## Ag at the fcc Cu Σ13 (510)[001] symmetric tilt boundary, solute concentration at the boundary of 1 atom/0.98 nm²
r2SCAN meta-GGA results
remark: not checked against measurements
energy change on moving the solute from a substitutional site in bulk Cu to the free-surface site where cleavage leaves it: -0.73 eV